Calculated properties

r²SCAN+rVV10 gives a surface Si atom (bonded to 4 Ni, and to O of the adsorbate; 0.1 Å above the adsorbate-free surface's top heavy atom) beside intact adsorbed W(CO)6 on bare NiSi(010), in the setting Pnma, whose b is the shortest axis (coverage 0.89 per nm²) (remark: the thin slab distorts; the surface is metastable, as it has a lower form; a bond of the surface opens) a Si-Ni bond length (min) of 2.24 Å, a longest Si-Ni bond distance of 2.36 Å and a Si(surface)-O(adsorbate) bond distance of 1.81 Å.